Computed values

We ran r2SCAN on a Zn atom (bonded to 4 O at 1.95 to 2.02 Å) in amorphous oxide with a metal composition of In:Ga:Zn = 2:1:3 (defect-free, quenched sample 1) (remark: such values missed their lab check; a learned potential made the glass) and found that its quadrupole coupling C_Q of ⁶⁷Zn is 18.7 MHz and its field-gradient asymmetry η is 0.65. We ran r2SCAN with semicore states on a Zn atom (bonded to 5 O at 1.95 to 2.44 Å) in amorphous oxide with a metal composition of In:Ga:Zn = 2:1:1 (defect-free, quenched sample 2) (remark: such values missed their lab check; a learned potential made the glass; the sign means little, as η is near 1) and found that its quadrupole coupling C_Q of ⁶⁷Zn is 27.6 MHz.